cubic ZnIn₂S₄ in Fd3̄m was studied in PBE, where its net magnetic moment equals 0.00 μB per atom.
Li2Co3FeO8 in R-3m was studied in r²SCAN, where its formation energy equals -1.59 eV per atom.